DFT results

According to r2SCAN meta-GGA, CuZnO2 (C2/m) has a volume of 10.0 Å³/atom.
At the r2SCAN+rVV10 level, K2NiTe2 (Immm) shows a mass that the first step takes up as O2 of 1.0 %.
According to r2SCAN+U, monoclinic CeCrOsO6 (No. 14) has a density of 7.58 g/cm³.
According to r2SCAN meta-GGA, monoclinic sodium orthoniobate (Na3NbO4) (No. 4) has a magnetic moment of 0.00 μB/atom.